Simulation summary

DD-PBE0 on HSE06 geometries run on β-Ga2O3, nearest-neighbor Sn_Ga–Be_Ga pair, charge +1, spin 1/2, on the Ga site with 4 O at a mean 1.84 Å and the Ga site with 6 O at a mean 2.00 Å, about Cs symmetry, nucleus: O with 1 Be at 1.95 Å and 2 Ga at 2.10 Å, with the most spin finished: isotropic hyperfine parameter a for ¹⁷O = -52.6 MHz, axial component of the ¹⁷O hyperfine tensor, (A∥ − A_iso)/2 = -134 MHz, ¹⁷O quadrupolar coupling constant C_Q = -14.4 MHz, ∫(ρ↑ − ρ↓) dV over the atom's Voronoi cell = 0.923 electrons
DD-PBE0 on HSE06 geometries run on monoclinic HfO2 in P21/c, Rh on Hf's site, charge +2, spin 3/2, about C1 symmetry, nucleus: O with 1 Rh at 1.85 Å and 2 Hf at 2.25 to 2.45 Å, 1.85 Å from the atom with the most spin (remark: a lower, rearranged state exists) finished: isotropic hyperfine parameter a for ¹⁷O = -13.4 MHz, axial component of the ¹⁷O hyperfine tensor, (A∥ − A_iso)/2 = 13.1 MHz, ¹⁷O quadrupolar coupling constant C_Q = -3.53 MHz, ∫(ρ↑ − ρ↓) dV over the atom's Voronoi cell = 0.477 electrons
DD-PBE0 on HSE06 geometries run on bixbyite Y2O3, point defect Ge_Y, charge 0, spin 1/2, on the Y site with 6 O at a mean 2.28 Å, about C3 symmetry, nucleus: O with 1 Ge at 1.89 Å and 3 Y at 2.35 to 2.46 Å, 1.89 Å from the atom with the most spin, mean of 3 alike (remark: this charge is never the stable one) finished: isotropic hyperfine parameter a for ¹⁷O = -52.6 MHz, axial component of the ¹⁷O hyperfine tensor, (A∥ − A_iso)/2 = -13.8 MHz, ¹⁷O quadrupolar coupling constant C_Q = -4.98 MHz, ∫(ρ↑ − ρ↓) dV over the atom's Voronoi cell = 0.086 electrons
DD-PBE0 on HSE06 geometries run on HfSiO4 in I41/amd, Ni on Hf's site, charge -2, spin 1, about C2v symmetry, nucleus: O with 1 Si at 1.61 Å, 1 Hf at 2.16 Å and 1 Ni at 2.20 Å, 2.2 Å from the atom with the most spin, mean of 2 alike finished: isotropic hyperfine parameter a for ¹⁷O = -13.4 MHz, axial component of the ¹⁷O hyperfine tensor, (A∥ − A_iso)/2 = -2.14 MHz, ∫(ρ↑ − ρ↓) dV over the atom's Voronoi cell = 0.017 electrons
PBEsol on HSE06 geometries run on HfZrO4 in Pc, F on O's site next to La on Hf's site, polar orthorhombic phase, Hf and Zr in alternate (001) planes, charge -1, spin 1/2, on the O site with 1 Hf and 2 Zr at a mean 2.11 Å, about C1 symmetry, nucleus: O with 2 Zr at 2.14 to 2.15 Å and 2 Hf at 2.14 to 2.19 Å, 2.15 Å from the atom with the most spin finished: isotropic hyperfine parameter a for ¹⁷O = -0.79 MHz, axial component of the ¹⁷O hyperfine tensor, (A∥ − A_iso)/2 = -6.29 MHz, ¹⁷O quadrupolar coupling constant C_Q = -0.77 MHz, ∫(ρ↑ − ρ↓) dV over the atom's Voronoi cell = 0.081 electrons
r²SCAN on HSE06 geometries run on baddeleyite (ZrO2), nearest-neighbor V_O–Si_Zr pair, charge +1, spin 1/2, on the O site with 3 Zr at a mean 2.09 Å, about C1 symmetry, nucleus: O with 1 Si at 1.68 Å and 2 Zr at 2.20 to 2.24 Å, 3.78 Å from the atom with the most spin (remark: this charge is never the stable one; in a test radical the isotropic part was over 25% off the all-electron value) finished: isotropic hyperfine parameter a for ¹⁷O = -5.32 MHz, axial component of the ¹⁷O hyperfine tensor, (A∥ − A_iso)/2 = -1.50 MHz
r²SCAN on HSE06 geometries run on corundum (Al2O3), point defect Mn_Al, charge 0, spin 2, about C1 symmetry, nucleus: O with 3 Al at 1.83 to 1.97 Å and 1 Mn at 2.07 Å, 2.07 Å from the atom with the most spin (remark: in a test radical the isotropic part was over 25% off the all-electron value) finished: isotropic hyperfine parameter a for ¹⁷O = -11.3 MHz, axial component of the ¹⁷O hyperfine tensor, (A∥ − A_iso)/2 = -1.80 MHz
r²SCAN on HSE06 geometries run on alpha-quartz SiO2, nearest-neighbor Cu_i–Ge_Si pair, charge 0, spin 1/2, about C1 symmetry, nucleus: O with 1 Si at 1.60 Å and 1 Ge at 1.81 Å, 3.2 Å from the atom with the most spin (remark: this charge is never the stable one; in a test radical the isotropic part was over 25% off the all-electron value) finished: isotropic hyperfine parameter a for ¹⁷O = -76.7 MHz, axial component of the ¹⁷O hyperfine tensor, (A∥ − A_iso)/2 = -20.3 MHz
r²SCAN on HSE06 geometries run on hexagonal La2O3 in P-3m1, Cu on La's site, charge -1, spin 1/2, about Cs symmetry, nucleus: O with 1 Cu at 2.05 Å and 3 La at 2.35 to 2.38 Å, 2.05 Å from the atom with the most spin (remark: in a test radical the isotropic part was over 25% off the all-electron value) finished: isotropic hyperfine parameter a for ¹⁷O = -47.5 MHz, axial component of the ¹⁷O hyperfine tensor, (A∥ − A_iso)/2 = -17.2 MHz
HSE06 run on ZnO, nearest-neighbor V_O–Na_Zn pair, charge 0, spin 1/2, about Cs symmetry, nucleus: O with 4 Zn at 1.94 to 1.99 Å, 1.94 Å from the atom with the most spin, mean of 2 alike (remark: this charge is never the stable one) finished: isotropic hyperfine parameter a for ¹⁷O = -21.6 MHz, axial component of the ¹⁷O hyperfine tensor, (A∥ − A_iso)/2 = -4.11 MHz, ¹⁷O quadrupolar coupling constant C_Q = -0.82 MHz, η_EFG = 0.16, ∫(ρ↑ − ρ↓) dV over the atom's Voronoi cell = 0.027 electrons, atomic s spin population ρ_s (PAW sphere) = 0.003 electrons
r²SCAN on HSE06 geometries run on rutile TiO2, point defect Os_Ti, charge 0, spin 1, about D2h symmetry, nucleus: O with 3 Ti at 1.94 to 1.98 Å, 4.59 Å from the atom with the most spin, mean of 8 alike (remark: in a test radical the isotropic part was over 25% off the all-electron value) finished: isotropic hyperfine parameter a for ¹⁷O = -0.20 MHz, axial component of the ¹⁷O hyperfine tensor, (A∥ − A_iso)/2 = -0.29 MHz
HSE06 run on MgO, nearest-neighbor Li_Mg–B_Mg pair, charge +1, spin 1/2, about Cs symmetry, nucleus: O with 5 Mg at 2.13 to 2.20 Å, with the most spin (remark: HSE06, which gave the structure, may spread the hole too far) finished: isotropic hyperfine parameter a for ¹⁷O = -42.3 MHz, axial component of the ¹⁷O hyperfine tensor, (A∥ − A_iso)/2 = -114 MHz, ¹⁷O quadrupolar coupling constant C_Q = -14.5 MHz, η_EFG = 0.02, ∫(ρ↑ − ρ↓) dV over the atom's Voronoi cell = 0.759 electrons, atomic s spin population ρ_s (PAW sphere) = 0.011 electrons